DFT results

| Formula | Symmetry | Method | Remark | Result |
|---|---|---|---|---|
| trigonal HfTe2(0001) contact to α-GaGeTe(0001) | - | r2SCAN+rVV10 with HSE06 band edges | this method failed a lab check: a barrier's change between two metals on one substrate | n-type Schottky barrier height 0.887 eV; p-type Schottky barrier height -0.0831 eV |
| monoclinic LaNbO4(010) on a cubic AlP(110) substrate | - | r2SCAN+rVV10 | - | ideal work of separation 0.946 J/m^2; shortest distance across the interface 1.83 angstrom; interface dipole potential step ΔV -1.58 eV |
| M-LiTa3O8(010) on a tetragonal BaS3(001) substrate | - | r2SCAN+rVV10 | - | ideal work of separation 0.572 J/m^2; shortest distance across the interface 2.50 angstrom; interface dipole potential step ΔV 0.351 eV |
| cubic TbNiSb(110) on a tetragonal NaMgAs(001) substrate, coincidence cell 2 | - | r2SCAN+rVV10 | - | ideal work of separation 0.780 J/m^2; shortest distance across the interface 2.88 angstrom; interface dipole potential step ΔV 1.39 eV |
| In0.125Ga0.875As0.1875P0.625Sb0.1875/GaAs on GaAs(001) | - | HSE06 with spin–orbit coupling | - | conduction-band edge of GaAs above that of In0.125Ga0.875As0.1875P0.625Sb0.1875 -0.240 eV; valence-band edge of In0.125Ga0.875As0.1875P0.625Sb0.1875 above that of GaAs 0.00368 eV; calculated energy gap of In0.125Ga0.875As0.1875P0.625Sb0.1875 1.54 eV; calculated energy gap of GaAs 1.30 eV |
| SiO2/HfO2 (amorphous, oxide dipole layer with Sc/Eu = 75/25) | - | DFT (r2SCAN) | a learned potential made the glass | ΔVth -0.112 V; thickness increment Δt 2.26 angstrom; (E − E_crystalline oxide) per cation 0.075 eV |
| Fd-3m Lu2Sn2O7(110) on P4mm BaTiO3(110) | - | r2SCAN+rVV10 | - | ideal work of separation 1.28 J/m^2; shortest distance across the interface 1.99 angstrom; interface dipole potential step ΔV -0.798 eV |
| P21/m NbSe3(001) on I-42d SiO2(001) | - | r2SCAN+rVV10 with HSE06 band edges | this method failed a lab check: a barrier's change between two metals on one substrate | n-type Schottky barrier height 3.29 eV; p-type Schottky barrier height 4.54 eV |
| rhombohedral RbHoSe2(0001) on a cubic GaAs(111)B substrate | - | r2SCAN+rVV10 | - | ideal work of separation 0.599 J/m^2; shortest distance across the interface 3.42 angstrom; interface dipole potential step ΔV -3.37 eV |
| In on AlGaSb2(001) | - | r2SCAN with HSE06 band edges | this method failed a lab check: a barrier's change between two contacts on one III–V crystal; this method failed a lab check: a barrier's change between two nitrides or other such compounds on Si or Ge | n-type Schottky barrier height 0.639 eV; p-type Schottky barrier height 0.209 eV |
| CuCo2Ge2 | P-6m2, hexagonal | DFT (r2SCAN) | - | volumetric mass density 8.20 g/cm^3; formation energy ΔEcp relative to the most competing phases 210 meV/atom; crystal binding energy relative to isolated atoms 4.09 eV atom⁻¹; total density of states (TDOS) at EF 0.34 per eV per atom |
| C2/c SrGa4O7(100) on Fm-3m CaSe(100) | - | r2SCAN+rVV10 with HSE06 band edges | - | valence-band edge of SrGa4O7 above that of CaSe -1.92 eV; conduction-band edge of SrGa4O7 above that of CaSe -0.396 eV |
| L12 VIr3(111) on a hexagonal MoS2(0001) substrate | - | r2SCAN+rVV10 | this method failed a lab check: work of separation | ideal work of separation 1.63 J/m^2 |
| Ru3Cu on amorphous Al2O3 | - | DFT (r2SCAN) | a learned potential made the glass | vacuum WF of the gate electrode with the dielectric removed 4.39 eV; unrelaxed work of adhesion 1.50 J/m^2 |
| orthorhombic BaSiO3(001) on a trigonal CaMg2Bi2(10-11) substrate | - | r2SCAN+rVV10 | - | ideal work of separation 0.777 J/m^2; shortest distance across the interface 1.94 angstrom; interface dipole potential step ΔV -2.11 eV |
| I4/mmm VNi3(101) on P-4m2 AlInAs2(100) [zincblende (110)], fit 2 | - | r2SCAN+rVV10 | - | shortest distance across the interface 2.28 angstrom; interface dipole potential step ΔV -0.0281 eV |
| tetragonal AgGaS2(101)/tetragonal InGaP2(100) [zincblende (110)] | - | r2SCAN+rVV10 with HSE06 band edges | - | valence-band edge of AgGaS2 above that of InGaP2 -0.610 eV; conduction-band edge of AgGaS2 above that of InGaP2 -0.119 eV |
| cubic BaSnO3(100)/cubic Mg3NF3(100) | - | r2SCAN+rVV10 with HSE06 band edges | - | valence-band edge of BaSnO3 above that of Mg3NF3 -0.262 eV; conduction-band edge of BaSnO3 above that of Mg3NF3 -3.16 eV |
| tetragonal BiOCl(001)/cubic Si(100), coincidence cell 2 | - | r2SCAN+rVV10 with HSE06 band edges | - | valence-band edge of BiOCl above that of Si -3.14 eV; conduction-band edge of BiOCl above that of Si -0.895 eV |
| Ca on CdS(0001) | - | r2SCAN with HSE06 band edges | this method failed a lab check: a barrier's change between two contacts on one III–V crystal; this method failed a lab check: a barrier's change between two nitrides or other such compounds on Si or Ge | n-type Schottky barrier height -0.688 eV; p-type Schottky barrier height 2.85 eV |
| Zr6N5 | C2/m, monoclinic | DFT (r2SCAN) | - | energy released on reaction with solid magnesium 0.00 eV per Mg atom; first-step mass gain due to Mg uptake 0.0 % |
| P42/mnm RuIn3(101) on P-4m2 InGaAs2(100) [zincblende (110)] | - | r2SCAN+rVV10 with HSE06 band edges | - | valence-band edge of RuIn3 above that of InGaAs2 -0.00218 eV; conduction-band edge of RuIn3 above that of InGaAs2 -0.00196 eV |
| cuprite Cu2O(110) on a vacancy-ordered double perovskite Cs2ZrCl6(110) substrate | - | r2SCAN+rVV10 | - | ideal work of separation 0.363 J/m^2; shortest distance across the interface 2.15 angstrom; interface dipole potential step ΔV 0.514 eV |
| Fm-3m CaO(100) on Pnma Ca2Si(001) | - | r2SCAN+rVV10 with HSE06 band edges | - | valence-band edge of CaO above that of Ca2Si -3.68 eV; conduction-band edge of CaO above that of Ca2Si 0.959 eV |
| tetragonal TiAl3(001) contact to cubic K2Se(111), coincidence cell 3 | - | r2SCAN+rVV10 with HSE06 band edges | this method failed a lab check: a barrier's change between two metals on one substrate | n-type Schottky barrier height -0.388 eV; p-type Schottky barrier height 3.35 eV |
| Fm-3m TiN(100) on Pnma InSbS3(001) | - | r2SCAN+rVV10 | this method failed a lab check: work of separation | ideal work of separation 0.639 J/m^2 |
| P-3m1 SiTe2(0001) on R-3c CaCO3(0001) | - | r2SCAN+rVV10 with HSE06 band edges | this method failed a lab check: a barrier's change between two metals on one substrate | n-type Schottky barrier height 4.56 eV; p-type Schottky barrier height 2.58 eV |
| fcc Al(100) contact to orthorhombic CaSO4(010) | - | r2SCAN+rVV10 with HSE06 band edges | this method failed a lab check: a barrier's change between two metals on one substrate | n-type Schottky barrier height 3.43 eV; p-type Schottky barrier height 4.78 eV |
| hexagonal MoN(10-10) on a L-Mg2NF(001) substrate | - | r2SCAN+rVV10 | this method failed a lab check: work of separation | ideal work of separation 1.71 J/m^2 |
| Sc on BP(001) | - | DFT (r2SCAN) | - | interfacial energy γ -1.59 J/m^2 |
| cubic TiN(100) on a cubic RbHgF3(100) substrate | - | r2SCAN+rVV10 | - | shortest distance across the interface 1.76 angstrom; interface dipole potential step ΔV -1.97 eV |
| tetragonal BaNb7O9(001) contact to orthorhombic P2O5(100) | - | r2SCAN+rVV10 with HSE06 band edges | this method failed a lab check: a barrier's change between two metals on one substrate | n-type Schottky barrier height 1.94 eV; p-type Schottky barrier height 5.66 eV |